DFT results

SevenNet-0 (machine-learned potential) predicts that a two-dimensional (2D) nanosheet of Bi1 In1 Se3 (+2.4% uniaxial strain in its plane, at right angles to a shortest lattice vector) has an energy relative to the unstrained cell of 2.372 meV/atom and a uniaxial stress, positive in tension of 1.042 N/m. PET-OMat-S (machine-learned potential) gives Au1 La4 Li1 O8 (Cmmm) (+4.5% uniaxial strain along [001], other dimensions held) an energy relative to the unstrained cell of 22.26 meV/atom and a uniaxial stress, positive in tension of 10.30 GPa. MACE-MPA-0 (machine-learned potential) gives KAsO2 (Pbcm) (+2% biaxial strain in the (100) plane) an energy relative to the unstrained cell of 3.821 meV/atom and a mean in-plane stress, positive in tension of 1.507 GPa. PBE+D3(BJ) predicts that In2GaAl2As5 (R3m) (-2% biaxial strain in the (11-20) plane) has an energy relative to the unstrained cell of 8.156 meV/atom and a mean in-plane stress, positive in tension of -2.631 GPa.